Calculated properties

amorphous Ga-Zn-O with Ga:Zn = 1:1, Zn atom (bonded to 4 O at 1.91 to 2.06 Å), pristine structure from quench run 5; r2SCAN (remark: such values missed their lab check; a learned potential made the glass; the sign means little, as η is near 1); quadrupole coupling C_Q of ⁶⁷Zn: 14.7 MHz; field-gradient asymmetry η: 0.98
ZrSi₂ in Cmcm, isolated [001] nanowire with a diameter of 0.42 nm, made, 3-atom ZrSi₂ repeat unit; r2SCAN (remark: magnetic here, unlike the bulk, perhaps spuriously; another spin state competes); largest atomic magnetic moment: 0.81 μB; lowest atomic magnetic moment (negative if opposed to the largest): -0.01 μB; net sum of the atomic magnetic moments (per 3-atom cell): 0.81 μB
InAl3As4 in P-43m, Zn on In's site, an ordered alloy; DD-RSH-CAM + a hydrogenic model with r2SCAN's band mass (remark: this method missed its lab check); transition level above valence band (0/-1): 0.09 eV; transition level below conduction band (0/-1): 2.17 eV
amorphous In-Ga-Zn-O (In:Ga:Zn = 1:1:4), O atom (bonded to 3 Zn at 1.90 to 1.94 Å), pristine structure from quench run 5; HSE06 on r2SCAN geometries (remark: such values missed their lab check; a learned potential made the glass); quadrupole coupling C_Q of ¹⁷O: 3.79 MHz
Y/Cl co-substituted rutile TiO₂ (1 Ti-site Y and 1 O-site Cl per 16 f.u.), lowest in energy of the arrangements tried, relaxed to σ_ij = 0, Cm space group; r2SCAN+rVV10 (remark: not checked against measurements; the rutile cell can't hold a distortion that may lower it); mean bond length of Ti: 1.938 Å; shortest bond of Ti: 1.781 Å; effective coordination number of Ti: 5.4; largest displacement of Ti from its ideal site: 0.45 Å; mean bond length of Y: 2.207 Å; shortest bond of Y: 2.183 Å
amorphous Si₂N₂O with NH₂, OH and NH surface densities of 1.7, 3.4 and 3.4 nm⁻², respectively, etch step (*N)(*O)2Si(NH2) + HF(g) → (*N)(*O)2SiF + NH3(g) (HF replacing NH2, with a neighbouring group of the surface as the proton's relay), site: Si, initial bonds: O 1.63 Å, O 1.64 Å, N 1.71 Å, N 1.72 Å, bond broken: 1.71 Å, cell area: 1.18 nm²; HSE06-D3(BJ)//r2SCAN+rVV10 (remark: r2SCAN+rVV10 missed its lab check on barriers; its edge-sharing tetrahedra may be unusually reactive; one patch of a glass that a learned potential made; one site of one small amorphous model; the surface is metastable, as it has a lower form); activation barrier (from the adsorbed state): 0.80 eV; transition-state energy (relative to the separated reactants): -0.12 eV; reverse barrier (from the adsorbed products): 1.08 eV
amorphous In-Ga-Zn-O (In:Ga:Zn = 1:2:1), O atom (neighbours Ga at 1.93 Å (which has 4 O), Ga at 1.93 Å (4 O), Zn at 1.99 Å (4 O), Zn at 2.20 Å (4 O); 2.36 Å from the defect) at an O vacancy (charge +2; the missing O was bonded to 1 In, 2 Ga and 1 Zn; nearest metals In at 2.2 Å, Ga at 2.3 Å, Ga at 2.3 Å, Zn at 2.4 Å and Ga at 3.2 Å); r2SCAN (remark: such values missed their lab check; a learned potential made the glass; includes a lasting rearrangement of the glass; the sign means little, as η is near 1); quadrupole coupling C_Q of ¹⁷O: 2.11 MHz; field-gradient asymmetry η: 0.91
amorphous Al2O3 with 7.2 F per nm², Si atom (in Cl2HSi; bonded to H and 2 Cl, and to O of the surface) of reacted SiHCl3 (split into Cl2HSi (on O) and Cl (on Al)), coverage 0.90 per nm²; PBEsol ΔSCF on r2SCAN+rVV10 geometries (remark: its lab check passed, but had no case like this; one small patch, and a learned potential made the glass; the surface is metastable, as it has a lower form; other products may be lower); core-level Si 2p3/2 binding energy (from the vacuum level of the adsorbate-free surface, calibrated to one measured line): 108.85 eV
fluorinated monoclinic HfO₂(001) (7.6 bridging fluorine atoms per square nanometre), modified by replacement of O with 2 fluorine atoms, 0.9 per square nanometre, recoil ejection of HfF from the surface, single trajectory, 16.03 eV kick to the whole HfF group along the outward normal (3 Hf-O and 3 Hf-F surface bonds, Hf 1.70 Å below the topmost atom), 1.06 nm² cell at 0 K, fragment taken as the kicked atoms with the ligands they carried, less any lost on the way; r2SCAN molecular dynamics (remark: may be off, as the trajectory didn't conserve energy well); kinetic energy of the departing fragment along the normal (at 140.45 fs): 2.71 eV; kinetic energy of the departing fragment along the normal (at 171.56 fs): 2.61 eV; kinetic energy of the departing fragment along the normal (at 201.56 fs): 2.65 eV; kinetic energy of the departing fragment along the normal (at 231.56 fs): 2.60 eV; kinetic energy of the departing fragment along the normal (at 266.17 fs): 2.10 eV; kinetic energy of the departing fragment along the normal (at 303.17 fs): 1.76 eV
anatase TiO₂, vanadium replacing Ti, M_tot = 1 μ_B at q = +2, M_tot = 0 μ_B at q = +1; HSE06 (remark: the same atoms are lower as another defect); mass-weighted displacement ΔQ between the charge states (+2/+1): 2.44 amu^½ Å; largest displacement of an atom between the charge states (+2/+1): 0.20 Å
reaction cyclo[CH2CH2CH2CHCHCH]* → chd* + H* on Mo/Si-terminated tetragonal MoSi2(110), chd: 1,3-cyclohexadiene; r2SCAN+rVV10//rev-vdW-DF2 (remark: not checked against measurements); reaction energy (each species adsorbed separately): -0.05 eV
(001)-oriented BaTiO₃/BaZrO₃ perovskite superlattice, 2 and 2 cation planes in turn, stress-free, space group Pnc2, pseudocubic axes a ≤ b; PBEsol on r2SCAN+rVV10 geometries (remark: not checked against measurements); mean Born effective charge of Zr along a: 6.20 e; mean Born effective charge of Zr along b: 6.20 e; mean Born effective charge of Zr along c: 6.54 e; mean Born effective charge of O along a: -2.81 e; mean Born effective charge of O along b: -2.81 e; mean Born effective charge of O along c: -3.00 e